Computed values

formula & symmetry & case & theory & remark & mean transverse strain [%] \\
\hline
hexagonal NbSe$_{2}$ & P6$_{3}$mc, No. 186 & uniaxial strain ε = +1% along [11$\bar{2}$0] & r²SCAN+D3(BJ) & - & -0.245 \\
rhombohedral MgCd$_{5}$ZnTe$_{7}$ & R3m, No. 160 & uniaxial strain ε = +2% along [11$\bar{2}$0] & r²SCAN & - & -0.666 \\
NpAsTe & P4/nmm & +3% uniaxial strain along [001] & PBEsol & - & -0.891 \\
HfZrPt2AlBi & I-4 & -2% uniaxial strain along [001] & r²SCAN & - & 0.649 \\
ScHf2Fe9 & R-3m & -3% uniaxial strain along [0001] & PBEsol & - & 0.926 \\
Nb3Mn5Co3Zn & P3m1 & +0.75% uniaxial strain along [0001] & PBEsol & - & -0.225 \\
WC-type ZrTe & - & uniaxial strain ε = -1.5% along [1$\bar{1}$00] & r²SCAN & - & 0.431 \\
trigonal Hf$_{2}$VS$_{2}$Se$_{4}$ & P$\bar{3}$m1, No. 164 & uniaxial strain ε = +0.8% along [0001] & r²SCAN+D3(BJ) & - & -0.062 \\
trigonal PtTl$_{2}$F$_{6}$ & P$\bar{3}$m1, No. 164 & uniaxial strain ε = -3% along [1$\bar{1}$00] & r²SCAN & - & 1.221 \\
trigonal ordered W$_{0.5}$Mo$_{0.5}$S$_{1.25}$Te$_{0.75}$ & P3m1, No. 156 & uniaxial strain ε = -1.6% along [11$\bar{2}$0] & r²SCAN+D3(BJ) & - & 0.290 \\
Cd3Dy & I4/mmm & +2.4% uniaxial strain along [110] & PBEsol & - & -0.873 \\
Ga2AlN2P & P63mc & -3% uniaxial strain along [1-100] & r²SCAN+rVV10 & - & 0.773 \\
InGaS3 & P61 & -1.5% uniaxial strain along [0001] & HSE06 & - & 0.463 \\
tetragonal Ti$_{4}$Mn$_{3}$Pd & P4/mmm, No. 123 & uniaxial strain ε = +1.6% along [110] & r²SCAN & doubtful & -0.352 \\
rhombohedral CoSc$_{2}$O & R$\bar{3}$m, No. 166 & uniaxial strain ε = -1% along [0001] & r²SCAN & - & 0.271 \\
rhombohedral BaBiO$_{3}$ & - & uniaxial strain ε = -1% along [0001] & HSE06 & - & 0.266 \\
rhombohedral ordered ZnS$_{0.6}$Se$_{0.4}$ & R3m, No. 160 & uniaxial strain ε = -2.25% along [0001] & r²SCAN & - & 0.563 \\
rhombohedral VFe$_{4}$AlSi$_{2}$ & R3m, No. 160 & uniaxial strain ε = -0.8% along [0001] & r²SCAN & - & 0.203 \\
trigonal ordered Hf$_{0.6}$Ti$_{0.4}$Se$_{1.8}$Te$_{0.2}$ & P3m1, No. 156 & uniaxial strain ε = -4.5% along [11$\bar{2}$0] & r²SCAN+D3(BJ) & - & 0.854 \\
rhombohedral ordered In$_{0.5}$Ga$_{0.5}$As$_{0.25}$Sb$_{0.75}$ & R$\bar{3}$m, No. 166 & uniaxial strain ε = -2.25% along [0001] & r²SCAN & - & 0.931 \\
hexagonal InGaO$_{3}$ & P6$_{1}$, No. 169 & uniaxial strain ε = -3% along [0001] & HSE06 & - & 1.252 \\
Ga4Al4Te3SeS4 & P3m1 & -3% uniaxial strain along [11-20] & HSE06+D3 & - & 0.707 \\
tetragonal Sc$_{2}$CrNi$_{9}$ & P4/mmm, No. 123 & uniaxial strain ε = +1.5% along [001] & PBEsol & - & -0.498 \\
KAuCdS2 & P2/c & +1% uniaxial strain along [100] & HSE06 & - & -0.322 \\
trigonal Ti$_{6}$O & P$\bar{3}$1m, No. 162 & uniaxial strain ε = -1% along [0001] & r²SCAN & - & 0.227 \\
tetragonal Sc$_{5}$Ag$_{4}$Zn & P4/mmm, No. 123 & uniaxial strain ε = -4.5% along [110] & r²SCAN & - & 1.532 \\
trigonal VPt$_{3}$Se$_{6}$Te$_{2}$ & P3m1, No. 156 & uniaxial strain ε = +1% along [11$\bar{2}$0] & r²SCAN+D3(BJ) & - & -0.465 \\
tetragonal Ru$_{2}$NiAl$_{3}$ & P4/mmm, No. 123 & uniaxial strain ε = -0.8% along [001] & r²SCAN & - & 0.244 \\
tetragonal NaBiS$_{2}$ & I4$_{1}$/amd, No. 141 & uniaxial strain ε = +0.5% along [110] & PBEsol & - & -0.163 \\
rhombohedral ordered Mg$_{0.2}$Zn$_{0.8}$Se$_{0.4}$Te$_{0.6}$ & R3m, No. 160 & uniaxial strain ε = -1% along [11$\bar{2}$0] & r²SCAN & - & 0.274 \\
trigonal Be$_{3}$Hg$_{3}$SeTe$_{5}$ & P3m1, No. 156 & uniaxial strain ε = +2% along [0001] & r²SCAN & - & -0.585 \\
Nb2CrFe3 & P63/mmc & -1.2% uniaxial strain along [0001] & PBEsol & - & 0.365 \\